First-principles data

formula, space group, theory, result, experiment
triclinic C16H10N4O4, "P-1, #2", r²SCAN+rVV10, splitting of the top two valence bands 0.02 eV, -
monoclinic As2Co3O8, "P2_1/c, #14", r²SCAN+U, C44 60.2 GPa; C55 54.6 GPa; C66 55.7 GPa; C15 -11.9 GPa; C25 -7.1 GPa; C35 -3.1 GPa, -
cubic FeH8Na6, "Fm-3m, #225", r²SCAN shifted to the HSE06 gap, 589 nm absorption coefficient due to k-conserving transitions 0.00 per μm; photovoltaic efficiency limit of a 0.5 μm film from direct optical transitions 2.1 %, -
monoclinic CaO12P4Sn, "C2/c, #15", r²SCAN shifted to the HSE06 gap, threshold energy for direct absorption of 1 per micrometer 5.49 eV; theoretical absorption edge offset above E_g 0.06 eV; threshold energy for direct absorption of 10 per micrometer 5.54 eV; 589 nm absorption coefficient due to k-conserving transitions 0.00 per μm; photovoltaic efficiency limit of a 0.5 μm film from direct optical transitions 0.0 %, -
monoclinic Cs3S6Sr2U, "C2/m, #12", r²SCAN+rVV10, mean Cs Bader volume 37.2 Å3; mean Sr Bader volume 19.2 Å3; mean U Bader volume 18.6 Å3; mean S Bader volume 34.3 Å3, -
AgAu, Pmma, DFT (r2SCAN), ΔE_f -0.07 eV atom⁻¹, "Ag0.5Au0.5 (alloy, Fm-3m): formation enthalpy = -0.95 kcal/mol (solid solution)"
rhombohedral Ag15In2La2, "R-3m, #166", DFT (r2SCAN), 400–700 nm absorption cross section per volume of a sphere in water in the small-particle limit 29 μm²/μm³; 700–1350 nm absorption cross section per volume of a sphere in water in the small-particle limit 3.3 μm²/μm³, -
HfFe6Al6, Immm, DFT (r2SCAN), ΔE_f -0.33 eV atom⁻¹, -